Calculated properties

* ScNi2Pt (P4/mmm, #123): DFT-r2SCAN μ_0M 0.14 T, P(E_F) -74 %
* NiMn3O8 (R-3m, #166): r2SCAN+U+rVV10 μ_0M 0.85 T